PBEsol gives beta-Li3N a crystallographic density D_x of 1.72 g cm⁻³. As measured, Li3N (P6/mmm) has a density of 1.27 g/cm³.
r2SCAN gives orthorhombic AlO3Tm a crystallographic density D_x of 8.18 g cm⁻³ and an energy above the convex hull of competing phases of 0 meV per atom.